rVV10 predicts that Ti2ZrMoS8 [P2/m] (-1.5% uniaxial strain along [100]) has a cell parameter a of 5.939 Å, a length of lattice vector b of 3.475 Å, a lattice parameter c of 11.61 Å, a density of 3.739 g/cc, a mean NN distance of 2.461 Å and a distance from sulfur to the closest atom in its first coordination shell of 2.441 Å.
GGA-PBEsol gives Cu$_5$GaAl$_4$ [P4/mmm] an E$_{form}$ of -0.13 eV per atom.